At the r2SCAN+U level, A-site-ordered perovskite NdCu3Fe4O12 shows an electron band mass of 15.00 mₑ. According to r2SCAN, Sr2ScReO6 (P21/c) has an electron band mass of 3.10 mₑ. According to r2SCAN+rVV10, C6H11N9O10 (P21) has an electron band mass of 24.00 mₑ. At the r2SCAN level, KYP2S6 (P-1) shows an electron band mass of 1.40 mₑ. According to r2SCAN+U+rVV10, CsK2VCl6 (R3) has an electron band mass of 24.00 mₑ. According to r2SCAN+rVV10, C5H8N2S (Cmcm) has an electron band mass of 1.60 mₑ. At the r2SCAN+rVV10 level, Cs3Sr2I2Cl5 (I4/mmm) shows an electron band mass of 0.38 mₑ. At the r2SCAN+U+rVV10 level, Ti2I3Cl3 (Amm2) shows an electron band mass of 6.20 mₑ. At the r2SCAN+U level, MgGe2VO6 (P21/c) shows an electron band mass of 0.46 mₑ. At the r2SCAN+rVV10 level, AgHgSBr (Pmma) shows an electron band mass of 0.32 mₑ. According to r2SCAN, ZnSnP4O12 (C2/c) has an electron band mass of 1.80 mₑ. According to r2SCAN+rVV10, KBa4Bi3O (I4/mcm) has an electron band mass of 0.77 mₑ. At the r2SCAN level, α-BaCu4S3 shows an electron band mass of 0.58 mₑ. At the r2SCAN level, Ra2MgMoO6 (Fm-3m) shows an electron band mass of 1.20 mₑ. At the r2SCAN level, Li3Cr2PuSe6 (C2/m) shows an electron band mass of 1.30 mₑ. At the r2SCAN level, K2BaMo2O8 (R-3m) shows an electron band mass of 4.00 mₑ.